We ran HSE06 hybrid DFT on lutetium tantalum oxide (LuTaO4) [Cmc21, no. 36] (uniaxial strain ε = +2% along [001]) and found that its calculated minimum vertical band gap is 5.334 eV. When C24H14N2O2Se2 [P21/c, no. 14] is calculated with r²SCAN+D3(BJ), the calculated minimum vertical band gap is 1.033 eV.